Simulation summary

RhOCp adsorbed on Rh(211)
functional: rev-vdW-DF2
remark: a bond is so stretched that an adsorbate may be little more than its pieces
shortest rhodium-rhodium bond from adsorbate to surface: 2.59 Å
shortest C–Rh bond length between adsorbate and surface: 2.15 Å
shortest O–Rh bond length between adsorbate and surface: 2.00 Å
maximum C–C bond distance in the adsorbate: 1.49 Å
d_Rh–O of the adsorbed species: 1.99 Å